Calculated properties

| compound | symmetry | case | functional | remark | result | experimental value |
|---|---|---|---|---|---|---|
| BiCuHgS₃ | Pc | - | r²SCAN | - | electronic permittivity by r2SCAN 12.22 | - |
| CaMg₂Cu₂ | I4/mmm | - | BEEF-vdW | - | density 3.33 g/cm³; states at Fermi level 0.48 per eV per atom | - |
| HfSe₃ | P2₁/m | - | Boltzmann equation in r²SCAN+D4 | - | mean lattice thermal conductivity at 300 K by the Boltzmann equation in r2SCAN 4.36 W/(m K) | - |
| GaN₅S₅Cl₄ | P1 | - | r²SCAN+D4 | - | density 2.26 g/cm³; energy above competing phases 321 meV/atom | - |
| CsCuMoO4 | F-43m | - | HSE | - | calculated least direct gap 3.65 eV; density 3.63 g/cm³; energy above competing phases 25 meV/atom | - |
| LiTlBeCl₆ | P1 | - | r²SCAN+rVV10 | - | density 3.44 g/cm³; cohesive energy 3.16 eV/atom | - |
| CsNbWO₆ | Cc | - | r²SCAN | without LO-TO splitting | highest zone-center phonon 963 cm-1 | - |
| Na₂NiF₆ | P321 | - | r²SCAN | - | volume 13.0 Å³/atom | - |
| RbSnBr3 | Pnma | - | r²SCAN+rVV10 | - | density 4.12 g/cm³; energy above competing phases 23 meV/atom; cohesive energy 3.06 eV/atom | - |
| Cs₃Sc₃Hf₂S₁₀ | Cm | - | r²SCAN+rVV10 | - | formation energy -2.02 eV/atom | - |
| DyMg₅CuAg₃ | P4mm | - | a learned potential, Reuss's bound at 300 K, on a structure that the potential relaxed and DFT didn't | - | Reuss bulk modulus at 300 K by a learned potential 52.6 GPa | - |
| ScVNi₂P₂ | P2₁/m | - | r²SCAN | the magnetic order is undecided | largest atomic moment 1.64 μB; magnetisation 0.30 T; size of the spin polarisation at Fermi level 85 %; lead of parallel spins over the best other order 3.1 meV per magnetic atom | - |
| rock-salt CsH | - | - | DD-RSH-CAM with spin-orbit coupling | - | calculated band gap 4.74 eV | band gap = 4.4 eV (at zero pressure) |
| CdSb₂S₄ | R3̄m | - | r²SCAN+rVV10 | - | magnetic moment 0.00 μB/atom | - |
| AgCuI2 | Pccm | - | HSE | - | calculated band gap 2.51 eV | - |
| SrSnGe₂ | P4/mmm | - | GGA-PBEsol | - | density 6.27 g/cm³; states at Fermi level 0.34 per eV per atom | - |
| LiMg2Ag | Fm-3m | - | r²SCAN | - | volume 18.3 Å³/atom | - |
| Sc2Cl3 | C2/m | - | r²SCAN+rVV10 | - | static dielectric constant 10.5 | - |
| Cu₃NbPdTe₄ | P4̄3m | temperature: 300, bands: hse06, carriers: electrons, doping: 19 | derived from HSE06 and from r²SCAN's bands fitted to HSE06's (with spin-orbit coupling) | - | calculated band gap with spin-orbit coupling 1.33 eV | - |
| Hf₃SbTe₃ | P6₃/m | - | PBEsol, from the Fermi surface | - | mean plasma frequency 1.84 eV | - |
| SrS2 | C2/c | - | r²SCAN | - | magnetic moment 0.00 μB/atom | - |
| CsLaHg₄ | P6/mmm | - | phonons alone in r²SCAN, at 300 K | - | mean free path of electrons at 300 K in r2SCAN 4.1 nm | - |
| La₂ThO₄I₂ | I4/mmm | - | r²SCAN+D4 | - | volume 22.5 Å³/atom | - |
| LiPdH₂ | P4/mmm | - | GGA-PBEsol | - | density 6.26 g/cm³; states at Fermi level 0.19 per eV per atom | - |
| Li₂Mg(CN₂)₂ | P3̄m1 | - | HSE | - | magnetic moment 0.00 μB/atom | - |
| NbMoO₅(OH) | P2₁ | - | r²SCAN | - | calculated least direct gap 2.83 eV | - |
| RbInH4 | I41/a | - | GGA-PBEsol | - | density 3.19 g/cm³ | - |
| KZrS₂ | R3̄m | - | r²SCAN | - | density 3.58 g/cm³; energy above competing phases 3 meV/atom; states at Fermi level 0.41 per eV per atom | - |
| TlIn₃Br₄ | Pmm2 | - | r²SCAN | - | electronic permittivity by r2SCAN 6.63 | - |
| Li₄AgCl₅ | I4/mmm | temperature: 300, carriers: holes, doping: 19 | strained cells' stresses (r²SCAN+rVV10) | - | longitudinal modulus, as AMSET was given it 65 GPa | - |
| HfZrSiCl₂ | P3m1 | - | r²SCAN+rVV10, from the optical spectrum | - | plasma energy of the free electrons 3.79 eV | - |
| CsBH₄ | P4₂/nmc | - | r²SCAN+rVV10 | - | volume 15.8 Å³/atom | - |